TaAs in I41md, free-standing 1.64 nm diameter [100] nanowire, 42 atoms per repeat, as Ta21As21
functional: r2SCAN meta-GGA
remark: partly reconstructed from the ideal cut; magnetic here, unlike the bulk, perhaps spuriously
average bond length change upon relaxation from the ideal cut: 0.7 %
maximum internuclear distance across the wire: 16.1 Å

Ir in Fm-3m, free-standing 0.63 nm diameter [110] nanowire, 6 atoms per repeat
functional: r2SCAN meta-GGA
remark: the relaxation wasn't fully converged; magnetic here, unlike the bulk, perhaps spuriously
average bond length change upon relaxation from the ideal cut: -2.9 %
maximum internuclear distance across the wire: 5.5 Å

Cu-Al compound CuAl2 in I4/mcm, tetragonal, freestanding NW (wire axis ∥ [110], D = 0.62 nm), modeled as a periodic Al12Cu6 cell of 18 atoms
functional: r2SCAN meta-GGA
remark: magnetic here, unlike the bulk, perhaps spuriously
average bond length change upon relaxation from the ideal cut: -2.0 %
maximum internuclear distance across the wire: 4.7 Å

TiSi2 (titanium silicide) in Fddd, orthorhombic, freestanding NW (wire axis ∥ [100], D = 0.75 nm), axes chosen so that a < b < c, 15-atom Ti5Si10 repeat unit
functional: r2SCAN meta-GGA
remark: partly reconstructed from the ideal cut
average bond length change upon relaxation from the ideal cut: 1.9 %
maximum internuclear distance across the wire: 6.6 Å

Ru in P6_3/mmc, hexagonal, freestanding NW (wire axis ∥ [10-10], D = 0.47 nm), periodic cell containing 6 atoms
functional: r2SCAN meta-GGA
remark: magnetic here, unlike the bulk, perhaps spuriously
average bond length change upon relaxation from the ideal cut: -5.2 %
maximum internuclear distance across the wire: 3.1 Å

TaP (tantalum phosphide) in I4_1md, tetragonal, freestanding NW (wire axis ∥ [100], D = 0.98 nm), modeled as a periodic Ta8P8 cell of 16 atoms
functional: r2SCAN meta-GGA
remark: magnetic here, unlike the bulk, perhaps spuriously
average bond length change upon relaxation from the ideal cut: -1.1 %
maximum internuclear distance across the wire: 9.1 Å

RuAl in Pm-3m, free-standing 0.57 nm diameter [110] nanowire, 8 atoms per repeat, as Al4Ru4
functional: r2SCAN meta-GGA
remark: magnetic here, unlike the bulk, perhaps spuriously
average bond length change upon relaxation from the ideal cut: -3.3 %
maximum internuclear distance across the wire: 4.5 Å

IrSi (iridium silicide) in Pnma, orthorhombic, freestanding NW (wire axis ∥ [001], D = 0.42 nm), modeled as a periodic Ir3Si3 cell of 6 atoms
functional: r2SCAN meta-GGA
remark: partly reconstructed from the ideal cut; magnetic here, unlike the bulk, perhaps spuriously
average bond length change upon relaxation from the ideal cut: -6.3 %
maximum internuclear distance across the wire: 3.2 Å

WSi2 (tungsten silicide) in I4/mmm, tetragonal, freestanding NW (wire axis ∥ [110], D = 0.95 nm), modeled as a periodic W8Si16 cell of 24 atoms
functional: r2SCAN meta-GGA
remark: partly reconstructed from the ideal cut
average bond length change upon relaxation from the ideal cut: -0.4 %
maximum internuclear distance across the wire: 8.5 Å

Ru2Si in Pnma, free-standing 0.45 nm diameter [010] nanowire, 5 atoms per repeat, as Ru3Si2
functional: r2SCAN meta-GGA
remark: magnetic here, unlike the bulk, perhaps spuriously
average bond length change upon relaxation from the ideal cut: -3.8 %
maximum internuclear distance across the wire: 3.0 Å

RhSi (rhodium silicide) in P2_13, cubic, freestanding NW (wire axis ∥ [100], D = 0.84 nm), modeled as a periodic Rh10Si10 cell of 20 atoms
functional: r2SCAN meta-GGA
average bond length change upon relaxation from the ideal cut: -1.7 %
maximum internuclear distance across the wire: 6.9 Å

Rh-Al compound RhAl in Pm-3m, cubic, freestanding NW (wire axis ∥ [111], D = 0.44 nm), modeled as a periodic Al3Rh3 cell of 6 atoms
functional: r2SCAN meta-GGA
remark: magnetic here, unlike the bulk, perhaps spuriously
average bond length change upon relaxation from the ideal cut: -4.0 %
maximum internuclear distance across the wire: 2.3 Å

Nb in Im-3m, cubic, freestanding NW (wire axis ∥ [100], D = 0.65 nm), periodic cell containing 6 atoms
functional: r2SCAN meta-GGA
remark: magnetic here, unlike the bulk, perhaps spuriously
average bond length change upon relaxation from the ideal cut: -4.6 %
maximum internuclear distance across the wire: 4.7 Å

Au in Fm-3m, free-standing 1.33 nm diameter [110] nanowire, 23 atoms per repeat
functional: r2SCAN meta-GGA
average bond length change upon relaxation from the ideal cut: -0.6 %
maximum internuclear distance across the wire: 12.0 Å

PtSi (platinum silicide) in Pnma, orthorhombic, freestanding NW (wire axis ∥ [010], D = 0.57 nm), modeled as a periodic Pt3Si3 cell of 6 atoms
functional: r2SCAN meta-GGA
remark: magnetic here, unlike the bulk, perhaps spuriously
average bond length change upon relaxation from the ideal cut: -2.1 %
maximum internuclear distance across the wire: 4.0 Å

TiSi (titanium silicide) in Pnma, orthorhombic, freestanding NW (wire axis ∥ [100], D = 0.42 nm), modeled as a periodic Ti3Si3 cell of 6 atoms
functional: r2SCAN meta-GGA
remark: partly reconstructed from the ideal cut; magnetic here, unlike the bulk, perhaps spuriously
average bond length change upon relaxation from the ideal cut: -3.9 %
maximum internuclear distance across the wire: 3.0 Å

Al3Sc in Pm-3m, free-standing 0.95 nm diameter [110] nanowire, 24 atoms per repeat, as Al18Sc6
functional: r2SCAN meta-GGA
average bond length change upon relaxation from the ideal cut: -1.0 %
maximum internuclear distance across the wire: 8.4 Å

CoSi (cobalt silicide) in P2_13, cubic, freestanding NW (wire axis ∥ [110], D = 0.81 nm), modeled as a periodic Co15Si15 cell of 30 atoms
functional: r2SCAN meta-GGA
remark: magnetic here, unlike the bulk, perhaps spuriously
average bond length change upon relaxation from the ideal cut: -1.2 %
maximum internuclear distance across the wire: 7.4 Å

Pt-Al compound PtAl in P2_13, cubic, freestanding NW (wire axis ∥ [110], D = 0.61 nm), modeled as a periodic Al7Pt7 cell of 14 atoms
functional: r2SCAN meta-GGA
remark: partly reconstructed from the ideal cut
average bond length change upon relaxation from the ideal cut: 3.4 %
maximum internuclear distance across the wire: 4.5 Å

TiN (titanium nitride) in Fm-3m, cubic, freestanding NW (wire axis ∥ [110], D = 1.21 nm), modeled as a periodic Ti18N18 cell of 36 atoms
functional: r2SCAN meta-GGA
remark: magnetic here, unlike the bulk, perhaps spuriously
average bond length change upon relaxation from the ideal cut: -1.4 %
maximum internuclear distance across the wire: 11.0 Å

Mo-Al compound Mo3Al in Pm-3n, cubic, freestanding NW (wire axis ∥ [100], D = 0.79 nm), modeled as a periodic Al4Mo12 cell of 16 atoms
functional: r2SCAN meta-GGA
remark: magnetic here, unlike the bulk, perhaps spuriously
average bond length change upon relaxation from the ideal cut: -2.9 %
maximum internuclear distance across the wire: 6.4 Å

Pt in Fm-3m, cubic, freestanding NW (wire axis ∥ [100], D = 1.48 nm), periodic cell containing 45 atoms
functional: GGA-PBEsol
average bond length change upon relaxation from the ideal cut: -1.1 %
maximum internuclear distance across the wire: 13.7 Å

NbAs (niobium arsenide) in I4_1md, tetragonal, freestanding NW (wire axis ∥ [100], D = 0.44 nm), modeled as a periodic NbAs2 cell of 3 atoms
functional: r2SCAN meta-GGA
remark: magnetic here, unlike the bulk, perhaps spuriously
average bond length change upon relaxation from the ideal cut: -2.8 %
maximum internuclear distance across the wire: 2.5 Å

NbSi2 (niobium silicide) in P6_222, hexagonal, freestanding NW (wire axis ∥ [10-10], D = 0.45 nm), modeled as a periodic Nb3Si6 cell of 9 atoms
functional: r2SCAN meta-GGA
remark: partly reconstructed from the ideal cut
average bond length change upon relaxation from the ideal cut: 1.8 %
maximum internuclear distance across the wire: 3.3 Å

Co-Al compound CoAl in Pm-3m, cubic, freestanding NW (wire axis ∥ [100], D = 1.27 nm), modeled as a periodic Al16Co16 cell of 32 atoms
functional: GGA-PBEsol
average bond length change upon relaxation from the ideal cut: -0.5 %
maximum internuclear distance across the wire: 11.5 Å

W in Im-3m, cubic, freestanding NW (wire axis ∥ [100], D = 1.7 nm), periodic cell containing 45 atoms
functional: r2SCAN meta-GGA
average bond length change upon relaxation from the ideal cut: -1.2 %
maximum internuclear distance across the wire: 15.7 Å

ZrN in Fm-3m, free-standing 0.81 nm diameter [110] nanowire, 14 atoms per repeat, as Zr7N7
functional: r2SCAN meta-GGA
remark: magnetic here, unlike the bulk, perhaps spuriously
average bond length change upon relaxation from the ideal cut: -2.9 %
maximum internuclear distance across the wire: 7.3 Å

Ni-Al compound NiAl in Pm-3m, cubic, freestanding NW (wire axis ∥ [110], D = 1.46 nm), modeled as a periodic Al29Ni29 cell of 58 atoms
functional: r2SCAN meta-GGA
average bond length change upon relaxation from the ideal cut: -1.0 %
maximum internuclear distance across the wire: 13.6 Å

Cu in Fm-3m, cubic, freestanding NW (wire axis ∥ [100], D = 0.92 nm), periodic cell containing 21 atoms
functional: r2SCAN meta-GGA
average bond length change upon relaxation from the ideal cut: -1.4 %
maximum internuclear distance across the wire: 7.8 Å

Ag in Fm-3m, cubic, freestanding NW (wire axis ∥ [110], D = 1.32 nm), periodic cell containing 23 atoms
functional: r2SCAN meta-GGA
average bond length change upon relaxation from the ideal cut: -0.8 %
maximum internuclear distance across the wire: 12.4 Å

Ir-Al compound IrAl in Pm-3m, cubic, freestanding NW (wire axis ∥ [100], D = 0.48 nm), modeled as a periodic Al2Ir2 cell of 4 atoms
functional: r2SCAN meta-GGA
remark: magnetic here, unlike the bulk, perhaps spuriously
average bond length change upon relaxation from the ideal cut: -4.0 %
maximum internuclear distance across the wire: 2.9 Å

NiSi2 in Fm-3m, free-standing 1.97 nm diameter [110] nanowire, 89 atoms per repeat, as Ni30Si59
functional: r2SCAN meta-GGA
average bond length change upon relaxation from the ideal cut: -0.9 %
maximum internuclear distance across the wire: 19.0 Å